Simulation summary

Ba2Sr2Cd4Si3Ge (I4mm), on the lattice of Ba2Sr2Mg4Si3Ge
functional: r2SCAN
remark: without LO-TO splitting
highest zone-center phonon: 234 cm⁻¹

SrZnAsI (R-3m, no. 166)
functional: rVV10
lowest optical phonon at the zone centre (negative if imaginary): 21.53 cm⁻¹

InAl2NP2 (Imm2, no. 44), (001) biaxial strain, ε = +1.5%
functional: PBEsol
volume: 18.3 Å³ per atom

MgGa2GeN4 (Pmm2)
functional: HISS
calculated smallest direct gap: 3.334 eV
hole mass (harmonic mean over directions): 1.148 m_e
shear modulus (Hill average): 106.7 GPa
Young's modulus (Hill average): 269.3 GPa
Poisson's ratio (Hill average): 0.262
longitudinal speed of sound in a polycrystal: 7.877 km/s

BaCaZn (P4/nmm, no. 129)
functional: PBEsol
remark: without LO-TO splitting
highest zone-center phonon: 167 cm⁻¹

ordered Cs0.75Rb1.25S (Pm, no. 6)
functional: r²SCANh
calculated smallest direct gap: 3.041 eV

SrSnS2 (Cm, no. 8)
functional: HSEsol
calculated smallest direct gap: 0.813 eV

ordered Cd0.25Hg0.75Te (Amm2, no. 38)
functional: HSE06
formation energy: -0.32 eV per atom